r2SCAN+rVV10 gives the etch step (*Si)SiI3 + HI(g) → *SiH + SiI4(g) (HI breaking the last Si-Si back bond; once the site has reacted with 2 HI) on Si(111), with one H on each top Si atom (1.15 nm² cell) (remark: its k-points omit Γ, so the gap may be too wide) an energy of the highest occupied state of the initial slab, referenced to vacuum of -5.39 eV and a vacuum-referenced lowest unoccupied eigenvalue of the slab prior to the step of -4.00 eV.